DFT results

- scheelite-type BaMoO4 (I41/a), (001) surface: r²SCAN (remark: on (001), O next to Ba and Mo, H to O) energy barrier for H2O dissociation from the molecularly adsorbed state with the chosen functional 0.70 eV, H2O dissociation TS energy (functional used in this trial) -0.02 eV, dissociative chemisorption energy of H2O with neighbouring fragments, using the run's exchange-correlation functional -0.17 eV
- (1 2 1) YVO3 surface (Pnma): r²SCAN (remark: on (121), O next to Y, H to O) energy barrier for H2O dissociation from the molecularly adsorbed state with the chosen functional 0.05 eV, H2O dissociation TS energy (functional used in this trial) -1.17 eV